Calculations on AgInSTe in Cc, monoclinic with HSE06 yield an a-axis lattice constant of 8.792 angstrom, a unit-cell edge length b of 8.811 angstrom, a lattice constant c of 7.359 angstrom, a density ρ of 5.446 g cm⁻³, a mean distance to the closest neighbouring atom of 2.588 angstrom and a β angle of the conventional unit cell of 125.1 deg.
With PBEsol, we obtain for SrCaAuAs in F-43m a lowest optical-branch frequency at the BZ center (negative for an imaginary mode) of 64.37 1/cm.